With r2SCAN, we obtain for FeLa$_{4}$Ni$_{3}$O$_{12}$ (P$\bar{1}$) a degree of elongation of the equilibrium particle shape of 1.02, a flatness of the Wulff construction of 1.043, an area-weighted mean surface energy from the Wulff construction of 1.18 J/m², a formation energy ΔE$_{f}$ for a 5 nm crystallite of -2.454 eV atom⁻¹ and a particle sphericity from the Wulff construction of 0.91.